Within PET-OMat-S (machine-learned potential), Zr2FeIn [P4/mmm] is found to have a bulk modulus of 104 GPa.

HfZrPt2Pd4 [P4/mmm] (+1.6% isotropic strain within the (110) plane) was studied in r2SCAN (remark: doubtful: the average over energy may be far from the value at the Fermi level itself, and can even change the other way), where its density of states within about 0.2 eV of the Fermi level equals 0.255 states/eV per atom.

BiSbSi2O7 [C2] was studied in HSE06, where its formation energy equals -2.12 eV per atom.

Within rev-vdW-DF2, Sn2In2Te5 [P-3m1] is found to have a density of states within about 0.2 eV of the Fermi level of 0.282 states/eV per atom.

Within SevenNet-l3i5 (machine-learned potential), TiNi3 [Pmmn] is found to have a bulk modulus of 214 GPa.

CaYAu2Sn2 [P-3m1] was studied in PET-MAD-S 1.6 (machine-learned potential), where its shear modulus (Hill average) equals 29.17 GPa, its Young's modulus (Hill average) equals 74.93 GPa, its elastic constant C11 equals 141.5 GPa, its elastic constant C12 equals 59.40 GPa, its elastic constant C13 equals 40.55 GPa and its elastic constant C33 equals 48.84 GPa.

Within optB86b-vdW, Mn2IrCo2PdGa2 [P-4m2] is found to have a net magnetic moment of 1.14 μB per atom.

C2H6Hg2O6S2 [C2/c] (external pressure of 4.5 GPa) was studied in r2SCAN+D3(BJ), where its lowest optical phonon at the zone centre (negative if imaginary) equals 28.66 cm⁻¹.